Calculations on a Ga dopant on a Ge site (GaGe) in TiGeSi2O8 (Pm) (1 out of 4) with GAM yield a theoretical widest gap near the Fermi level of 1.532 eV and a theoretical gap between filled and empty levels of 0.000 eV.
Calculations on a Te dopant on an Ag site (TeAg) in delafossite silver indium oxide (25% Te doping) with LAK (remark: doubtful: the cells may be in different spin or electronic states, so their differences needn't come from the stated change) yield a theoretical widest gap near the Fermi level of 0.645 eV and a theoretical gap between filled and empty levels of 0.000 eV. When undoped AgInO2 (α, delafossite, R-3m) is measured, the band gap is 1.92 eV.